Formula, Case, Theory, Remark, Result
"2,2,6,6-tetramethyl-3,5-heptanedione (enol) adsorbed on β-Si3N4(0001) with 6.0 F and 6.0 NH per nm²", 0.67 intact molecules per nm², r2SCAN+rVV10, -, "shortest hydrogen bond (N-H···O, from the surface's H to the acceptor) 2.05 Å; largest change in C-O bond length on adsorption 0.010 Å; largest change in O-H bond length on adsorption 0.010 Å"
gaseous WCl5(OH2), name: aquapentachlorotungsten, ωB97M-V//ωB97X-D3(BJ), a structure keeps a stray imaginary mode, change in the cation's energy on relaxing from the neutral's geometry -0.26 eV
single Fe atom on suspended graphene with one C vacancy and N substituted at all 3 rim sites, -, rev-vdW-DF2 on r2SCAN+rVV10 geometries, the same calculation in r2SCAN+rVV10 missed its lab check, "binding energy (at its deepest site, against the free atom, positive if bound) 4.63 eV; energy relative to the free atom (at the transition state for passing through) -2.99 eV; energy relative to an adatom on the pristine sheet (at its deepest site) -4.08 eV; energy relative to an adatom on the pristine sheet (at the transition state for passing through) -2.45 eV"
ordinary oxygen site in the vicinity of the interface of amorphous HfO2 on amorphous In2O3, "4.2 Å into the amorphous In2O3 from interface 2, total charge +1, reaction: O-H → H on another O, sought towards the channel's middle", HISS + transition-state theory with a kT/h prefactor, one path at one site in one model; an end point may not be fully relaxed; may include a change elsewhere in the stack; not checked against measurements, log10 of the zero-point-corrected reverse rate per second (at 125 °C) 8.7; log10 of the zero-point-corrected reverse rate per second (at 400 °C) 10.7
isolated neutral He–Lu atom pair, "lowest state found, E(AB) − E(A) − E(B)", scalar-relativistic CCSD(T), not checked against measurements, interaction energy (1.4 Å apart) 4.623 eV; interaction energy (1.5 Å apart) 3.100 eV; interaction energy (1.6 Å apart) 2.107 eV; interaction energy (3.25 Å apart) 0.085 eV
polar o-Hf0.5Zr0.5O2 with 6.25% of the cations replaced by Ga and 1.56% of the O sites left vacant as compensation, "zero stress, one Hf15Zr15Ga2O63 special quasirandom structure (SQS)", PBEsol, -, mean static permittivity (at fixed strain) 25.9; static permittivity along the long axis a (at fixed strain) 21.5; static permittivity along b (at fixed strain) 27.0; static permittivity along the polar axis c (at fixed strain) 29.2
amorphous SiO2 with one OH group per six Si atoms (Si36O75H6 model), "reaction Si-OH + H2O → Si-OH + H2O of one molecule with one Si-OH bond, minimum over the sampled bonds of this type", PBE0-D3(BJ) on r2SCAN+rVV10 geometries, "barely checked against measurements; the glass is a bond-switching model; probably about 0.2 eV too low, to judge by coupled cluster on molecules", transition-state energy (relative to the free gas and the empty glass) 0.75 eV
amorphous oxide with a metal composition of In:Ga:Zn = 2:1:2, "Zn atom (bonded to 4 O at 1.86 to 2.11 Å), non-defective cell, melt-quench realization 4", LAK on r2SCAN geometries, such values missed their lab check; a learned potential made the glass, quadrupole coupling C_Q of ⁶⁷Zn -24.6 MHz
Si–O bond cleavage by aqueous NH2O⁻ in the low-k organosilicate cluster model Si(CH3)3-OSiH3, "explicit solvation by 3 further H2O, 1 mol dm⁻³ etchant, by an associative mechanism", r2SCAN-D4/SMD//B3LYP-D4, this method missed its lab check, "Gibbs energy barrier at 25 °C (largest rise from the reactants or any minimum reached first) 59.9 kJ/mol; log10 of the Eyring rate per bond in s⁻¹ (25 °C, 1 mol/L of etchant) 2.3"
amorphous oxide with a metal composition of In:Ga:Zn = 5:1:6, "O atom (bonded to 1 In and 3 Zn; 3.65 Å from the defect) at interstitial H (charge -1; as a hydroxyl; nearest metals Zn at 2.3 Å, In at 2.6 Å, In at 2.8 Å, Zn at 2.9 Å and In at 2.9 Å)", LAK on r2SCAN geometries, "such values missed their lab check; a learned potential made the glass; it may ionize in a larger cell; metals trap two of the electrons, and in HSE06 such forms are almost never as stable as charge +1", quadrupole coupling C_Q of ¹⁷O -2.54 MHz
4H-carborundum, "P-for-C substitution paired with the C vacancy (P_C–V_C), 4H polytype, charge +2, spin 1/2, on the quasi-cubic site of C and the quasi-cubic site of C, about C1 symmetry, nucleus: C with 4 Si at 1.87 to 1.89 Å, 4.96 Å from the atom with the most spin, mean of 2 alike", HSE06, -, principal ¹³C hyperfine value (smallest in size) 16.0 MHz; principal ¹³C hyperfine value (middle in size) 16.3 MHz; principal ¹³C hyperfine value (largest in size) 25.3 MHz; core-polarization part of the isotropic ¹³C hyperfine coupling -2.75 MHz
the gas-phase dissociation PHBr2 → PHBr + Br, -, B2GP-PLYP-D3(BJ)//ωB97X-D3(BJ), not checked against measurements, bond dissociation energy at 0 K 2.61 eV
dissociation of SiF3N(CH3)2* into SiF2N(CH3)2* and F* on Si-terminated hexagonal MoSi2(10-11), -, harmonic transition-state theory on r2SCAN+rVV10//rev-vdW-DF2, the same calculation in rev-vdW-DF2 missed its lab check on barriers, "log10 of the forward rate constant in s⁻¹ (200 °C) 0.2; log10 of the forward rate constant in s⁻¹ (300 °C) 2.0; log10 of the forward rate constant in s⁻¹ (400 °C) 3.3; log10 of the backward rate constant in s⁻¹ (300 °C, per site at unit coverages) -2.6; log10 of the reaction probability per collision from the gas (300 °C) -10.6"
a-InGaZnO4 at a low density of 5.24 g/cm³, "O atom (bonded to 2 In, 1 Ga and 1 Zn at 1.87 to 2.27 Å), non-defective cell, melt-quench realization 4", LAK on r2SCAN geometries, such values missed their lab check; a learned potential made the glass, quadrupole coupling C_Q of ¹⁷O -2.92 MHz
fourth transition state in the aqueous cleavage of the Si-N bond of Si(NH2)3-N(SiH3)2 (a cluster model of silicon nitride) by HF with acetic acid, "3 further explicit waters, etchant at 1 mol/L, its parts already together, associative path; at this point: H transfer", ωB97M-V/SMD//B3LYP-D4, -, Si-N Wiberg bond order (bond to the leaving group) 0.61; intrinsic atomic orbital charge on the central Si 1.74 e; intrinsic atomic orbital charge on the leaving N -1.32 e
Σ3 (110) twist grain boundary in fcc Ag, -, r2SCAN, not checked against measurements; a lower structure may exist; the work of separation may be too high; the cut leaves faces that lie above the crystal's plain ones, work of separation 1.80 J/m²